First-principles data

| Formula | Space group | System | Theory | Remark | Defect formation enthalpy ΔHf [eV] |
|---|---|---|---|---|---|
| In4AlN5 | Cm | neutral N vacancy (site 1 of 5), 30-atom cell, from the pure elements | MACE-MPA-0 (machine-learned potential) | - | 1.8 |
| Ir₄NiCuGa₂ | No. 123 | Ni(Ga)⁰ (site 2 of 2), 32-atom cell, from the pure elements | DFT-r2SCAN | doubtful | 1.6 |
| Cs₂K₂CdP₂ | No. 166 | Cs(K)⁰, 49-atom cell, from the pure elements | DFT-r2SCAN | - | 0.0 |
| ZnMnAsO | P4/nmm | neutral O interstitial, 32-atom cell, from the pure elements | MS-B86bl | doubtful: it includes the strain energy of another functional's geometry | -0.1 |